Simulation summary

G0W0 with spin-orbit coupling predicts that arsenopyrite-type RuAsS has a calculated electronic band gap of 1.3 eV. In experiments on it, the optical gap is 1.2 eV (arsenopyrite type, 298 K, approximate, diffuse reflectance).